DFT results

the asymmetric 21.8° grain boundary (1 -5 3)/(1 -17 5) (Σ21) in CsCl-type RuAl by r2SCAN + Landauer transport (remark: this method missed its lab check on pure metals' clean boundaries; a lower structure may exist; a form of nearly equal energy has another resistance) -> specific resistance 1.39 fΩ m², mean electron reflection probability (incident from the (1 -5 3) grain) 65.5 %, mean electron reflection probability (incident from the (1 -17 5) grain) 64.0 %, Landauer conductance per area 0.4668 ×10¹⁵ S/m²
iridium-rich antiphase boundary in CsCl-type IrAl lying on (1 0 0) with a phase shift of 1/2[1 -1 1] by LAK + Landauer transport (remark: the same calculation in r2SCAN missed its lab check on pure metals' clean boundaries) -> specific resistance 17.8 fΩ m², mean electron reflection probability 83.9 %, Landauer conductance per area 0.04715 ×10¹⁵ S/m²